First-principles data

ordered Ta0.5Nb0.5P [Imm2, no. 44] was studied in DFT-PBEsol (remark: doubtful: it includes the strain energy of another functional's geometry), where its ΔEf equals -1.06 eV/atom.
Within r²SCAN+D4, In4N2SbAs [Pmm2, no. 25] (superlattice, 2/2 stacking) (remark: doubtful: it includes the strain energy of another functional's geometry) is found to have a ΔEf of 0.05 eV/atom.
Within PBE+D3(BJ), an isolated sheet of gallium monosulfide (GaS) is found to have a ΔEf of -0.68 eV/atom.
Within DFT-PBEsol, TiVGe2 [Immm, no. 71] is found to have a ΔEf of -0.36 eV/atom.
ScTaRu2 [Fm-3m, no. 225] was studied in SevenNet-l3i5 (machine-learned potential), where its ΔEf equals -0.63 eV/atom.
Within DFT-PBE, SnTiSe4 [I-4] is found to have a ΔEf of -0.58 eV/atom.
ordered Hf0.5Ti0.5Ge [Amm2, no. 38] was studied in DFT-PBE, where its ΔEf equals -0.45 eV/atom.
Within DFT-PBEsol, Y2TaNbO8 [P2, no. 3] (superlattice, 1/1 stacking) is found to have a ΔEf of -3.34 eV/atom.
Within DFT-PBEsol, PdPtCd4Zn2 [Pmm2, no. 25] (superlattice, 1/1 stacking) (remark: doubtful: it includes the strain energy of another functional's geometry) is found to have a ΔEf of -0.19 eV/atom.
Within PET-MAD-S 1.6+D3(BJ) (machine-learned potential), an isolated sheet of moly disulfide (MoS2) is found to have a ΔEf of -0.99 eV/atom.
Zn2AlInP2S2 [R3m, no. 160] (superlattice, 2/2 stacking) was studied in DFT-PBEsol, where its ΔEf equals -0.56 eV/atom.
BaSrHfSnO6 [R-3m, no. 166] (superlattice, 2/2 stacking) was studied in DFT-PBE, where its ΔEf equals -2.80 eV/atom.
Within BLYP, LaYAl2O6 [R32, no. 155] (superlattice, 1/1 stacking) is found to have a ΔEf of -3.48 eV/atom.
Within PET-OMat-S (machine-learned potential), ZnCdHg2S4 [P3m1, no. 156] (superlattice, 2/2 stacking) is found to have a ΔEf of -0.40 eV/atom.
Within PET-OMat-S (machine-learned potential), ordered Cd0.5Zn0.5Te [I-42d, no. 122] is found to have a ΔEf of -0.47 eV/atom.
Within DFT-PBEsol, LaTeF [P63mc] is found to have a ΔEf of -2.54 eV/atom.
Within PET-OMAD-S (machine-learned potential), AlAg [P4/nmm, no. 129] is found to have a ΔEf of -0.09 eV/atom.
FeRuSiP [Pm, no. 6] (superlattice, 1/1 stacking) was studied in DFT-PBEsol, where its ΔEf equals -0.63 eV/atom.
An isolated sheet of dithallium oxide (Tl2O) was studied in DFT-PBEsol, where its ΔEf equals -0.53 eV/atom.
Within r²SCAN+SOC, an isolated sheet of PbGeSe2Te (remark: doubtful: it includes the strain energy of another functional's geometry) is found to have a ΔEf of -0.09 eV/atom.
Nb4AlGaC2 [P-6m2] (3 + 3 superlattice) was studied in PET-OMat-S (machine-learned potential), where its ΔEf equals -0.54 eV/atom.
YScIn [P3m1, no. 156] (superlattice, 4/4 stacking) was studied in AM05 (remark: doubtful: it includes the strain energy of another functional's geometry), where its ΔEf equals -0.39 eV/atom.
Zn3Cd3S2Se2Te2 [Pm, no. 6] (superlattice, 1/1 stacking) was studied in revPBE (remark: doubtful: it includes the strain energy of another functional's geometry), where its ΔEf equals -0.57 eV/atom.
An isolated sheet of WSSe was studied in DFT (LDA) (remark: doubtful: it includes the strain energy of another functional's geometry), where its ΔEf equals -0.76 eV/atom.
An isolated sheet of SnZnSe2 was studied in DFT (LDA), where its ΔEf equals -0.27 eV/atom.
PtRuNi2Si4 [Pm, no. 6] was studied in DFT-PBE, where its ΔEf equals -0.57 eV/atom.
Within DFT-PBE, Mo2PtAg [Pmm2] is found to have a ΔEf of 0.12 eV/atom.
Within RPBE, Cd3STeSe [Pmm2, no. 25] (superlattice, 1/1 stacking) (remark: doubtful: it includes the strain energy of another functional's geometry) is found to have a ΔEf of -0.53 eV/atom.
Within PET-MAD-S 1.6 (machine-learned potential), Al2GaP2As [Imm2, no. 44] is found to have a ΔEf of -0.63 eV/atom.
Within WC, AgCuIn2Se4 [I-4] (remark: doubtful: it includes the strain energy of another functional's geometry) is found to have a ΔEf of -0.37 eV/atom.
PbMgSe2 [P6_3mc, no. 186] was studied in DFT-r2SCAN, where its ΔEf equals -0.92 eV/atom.
Within DFT-PBE, niobium monophosphide (NbP) [I4_1md, no. 109] (remark: doubtful: it includes the strain energy of another functional's geometry) is found to have a ΔEf of -0.99 eV/atom.